First-principles data

Formula  System  Method  Minimum Ga-Cu distance between adsorbate Ga and surface Cu [Å]
adsorbed GaCl$_3$ on bare Cu(111)  coverage 1.14 per nm², reacted: split into GaCl (on Cu) and 2 × Cl (on Cu), 2 Ga-Cl bonds opened  rev-vdW-DF2  2.43